{"compound": "Ba2LaAg5S6", "space_group": "C2/m, #12", "method": "DFT (r2SCAN)", "shear modulus [GPa]": 23, "Young's modulus [GPa]": 60}